First-principles data

According to r2SCAN+rVV10, the band of the torsion of CH3 bonded to N (the lower in wavenumber of 2 such; 4 modes per cell) at the reacting site after the step Hf(NMe2)4 → Hf(NMe2)3* + NMe2* on Ru(0001) (clean) (1.0 nm² cell) (remark: such values missed their lab check in r2SCAN+rVV10; the product may have lower forms) has an intensity-weighted average harmonic wavenumber of 336 cm-1 and a harmonic band position after H → D exchange of 270 cm-1. According to RPBE at r2SCAN's lattice, Nb on Hf's site next to Si on Hf's site in monoclinic HfO2 (P21/c) (charge +1, C1 symmetry, local vibrational mode: the 2nd highest of 2, mainly a stretch of O-Si) (remark: its lab check passed, but had no case like this; may lie within the host's longitudinal optical band) has a harmonic frequency ω of 837 cm-1.